We ran PBE+U on MnPdCl6 (space group R-3) and found that its volume per atom is 23.3 Å^3/atom.
We ran DFT-PBE on Ni2VAl (space group Fm-3m) and found that its volume per atom is 12.2 Å^3/atom.
When MnSnN2 (space group I-42d) is calculated with DFT-r2SCAN, the volume per atom is 14.0 Å^3/atom.
We ran DFT-r2SCAN on Si4As2S11 (space group C2) and found that its volume per atom is 41.1 Å^3/atom.
When K3P (space group Fm-3m) is calculated with r2SCAN+rVV10, the volume per atom is 30.0 Å^3/atom.
We ran DFT-r2SCAN on CoPd4 (space group I4/m) and found that its volume per atom is 14.4 Å^3/atom.
When CsBiHf2O6 (space group Pmc21) is calculated with DFT-PBEsol, the volume per atom is 14.5 Å^3/atom.
We ran r2SCAN+rVV10 on TlCaIBr2 (space group Pnma) and found that its volume per atom is 34.8 Å^3/atom.